Simulation summary

With HSE06 hybrid DFT, we obtain for Si_Ga-H complex near the a-HfO2/a-InGa3Zn2O8 interface (within non-crystalline InGa3Zn2O8, 3.0 Å from interface no. 1) (remark: one site in one model; not checked against measurements) a H dissociation energy to interstitial H 4.9 Å into a-InGa3Zn2O8, E_F at the VBM of a-InGa3Zn2O8 of -0.06 eV, a hydrogen binding energy with respect to interstitial H 4.9 Å into amorphous InGa3Zn2O8 (positive = bound), Fermi level in the middle of the amorphous InGa3Zn2O8 band gap of -0.06 eV and an E_b (positive if bound) vs. interstitial H 4.9 Å into amorphous InGa3Zn2O8, E_F at the conduction band minimum of amorphous InGa3Zn2O8 of -0.06 eV.